DFT results

Ca2MnO3 (Pmmn) was studied in PBEsol+DMFT at 600 K, where its magnetic ions' share of the states at the poorer edge of the gap by DMFT, taken as 0 if there is no gap or a wide band sets it equals 11 % and its mean lasting moment of the Mn atoms by DMFT equals 4.9 μB.
Within PBEsol+DMFT at 600 K with a fixed double counting, Pd3RuMn4 (#139) (double counting: fixed, kelvin: 600) is found to have a magnetic ions' share of the states at the poorer edge of the gap by DMFT, taken as 0 if there is no gap or a wide band sets it of 0.0 % and a mean lasting moment of the Mn atoms by DMFT of 3.8 μB.